Nb3Au2 in I4/mmm, Si substituting for Nb (next to 5 Au and 9 Nb), 16.7% Si by BEEF-vdW => density of states within about 0.4 eV of the Fermi level 0.748 states/eV per atom